Task: estimate the B2GP-PLYP-D3(BJ)//ωB97X-D3(BJ) result for the gas-phase dissociative electron attachment e⁻ + WF3Cl → WF3⁻ + Cl (remark: not checked against measurements; a ground state's spin is unsure).
Answer: 0 K thermochemical limit for the reaction 2.64 eV

Q: What does ωB97M-V//ωB97X-D3(BJ) give for the gas-phase dissociative ionization e⁻ + GeBr3I → GeBr3⁺ + I + 2 e⁻ (remark: not checked against measurements)?
A: The 0 K thermochemical limit for the reaction is 10.44 eV.

Task: estimate the r2SCAN-D4//ωB97X-D3(BJ) result for the gas-phase dissociative electron attachment e⁻ + CHFCl → CFCl⁻ + H (remark: not checked against measurements).
Answer: 0 K thermochemical limit for the reaction 2.15 eV

Q: What does PBE0-D3(BJ)//ωB97X-D3(BJ) give for dissociative electron ionisation of an isolated HfCl$_{2}$Br molecule giving neutral HfClBr, Cl⁺ and 2 outgoing electrons (remark: not checked against measurements)?
A: The 0 K thermochemical limit for the reaction is 18.21 eV.

Q: What does r2SCAN-D4//ωB97X-D3(BJ) give for the gas-phase electron-impact dissociative ionization e + CF$_{3}$OCF=CF$_{2}$ → F⁺ + CF$_{3}$OCCF$_{2}$ + 2e (parent molecule: perfluoro(methyl vinyl ether))?
A: The 0 K thermochemical limit for the reaction is 22.65 eV.

Task: estimate the B2GP-PLYP-D3(BJ)//ωB97X-D3(BJ) result for the gas-phase dissociative ionization e⁻ + WCl5(NHMe) → WCl4(NHMe)⁺ + Cl + 2 e⁻ (remark: not checked against measurements).
Answer: 0 K thermochemical limit for the reaction 10.20 eV

Q: What does r2SCAN-D4//ωB97X-D3(BJ) give for dissociative electron ionisation of an isolated SiHFBr molecule giving neutral SiHBr, F⁺ and 2 outgoing electrons (remark: not checked against measurements)?
A: The 0 K thermochemical limit for the reaction is 22.87 eV.

Task: estimate the CCSD(T)//ωB97X-D3(BJ) result for non-resonant production of the Ru⁺/F⁻ ion pair by electron impact on gaseous RuF (remark: not checked against measurements; an atom's spin-orbit lowering may be too small).
Answer: 0 K thermochemical limit for the reaction 8.13 eV